TiCo$_4$Pt (#216), biaxial ε$_∥$ = -0.5%, (111) plane
functional: r2SCAN+rVV10
remark: doubtful
net magnetization: 1.07 μB/atom

MnRh$_2$Pd$_6$ (#12)
functional: r²SCAN
remark: not the ground state
net magnetization: 0.85 μB/atom